{"compound": "methylated amorphous SiO2 as a model for SiOCH, with 2.8 Si–CH3 nm⁻² and 1.4 OH nm⁻²", "system": "tricarbonyl(trimethylenemethane)ruthenium adsorbed on a full inhibitor layer of butylphosphonic acid (bound by BuPO3H2 + OH* → PC4H10O3* + H2O; 0.7 per nm²), 1.45 nm² supercell, gas pressure 10 Pa", "method": "transition-state theory on optB88-vdW//r²SCAN+rVV10", "remark": "not checked against measurements; one patch of a glass that a learned potential made; the slab may have a lower form; with estimated vibrations", "log10(θ) at adsorption-desorption equilibrium for the intact molecule, 250 °C, reactions ignored": -7.0}